DFT results

vacant N site near the interface of SiO<sub>2</sub> on both polar faces of Al<sub>0.25</sub>Ga<sub>0.75</sub>N, in Al<sub>0.25</sub>Ga<sub>0.75</sub>N, 5.9 Å from interface 2 (Al<sub>0.25</sub>Ga<sub>0.75</sub>N (000-1), N face, against SiO<sub>2</sub>), 2 Al + 2 Ga neighbours | DFT-r2SCAN (remark: one site in one model; not converged with the cell's size; an unsure charge correction; the same calculation in HSE06 missed its lab check) | E<sub>t</sub> − E<sub>v</sub> (+3/+1), Al<sub>0.25</sub>Ga<sub>0.75</sub>N 0.53 eV
V_N–2H complex near the Al<sub>2</sub>O<sub>3</sub>/Al<sub>0.25</sub>Ga<sub>0.75</sub>N(0001) interface, depth 1.5 Å in the Al<sub>0.25</sub>Ga<sub>0.75</sub>N, Ga-polar (0001) face against Al<sub>2</sub>O<sub>3</sub>, interface 1 | TASK (remark: one site in one model; the passivant doesn't stay bonded at the defect; the defect moves or rebonds away from this site; an unsure charge correction; its depth differs with its charge; the same calculation in HSE06 missed its lab check) | E<sub>t</sub> − E<sub>v</sub> (+5/+3), Al<sub>0.25</sub>Ga<sub>0.75</sub>N 1.05 eV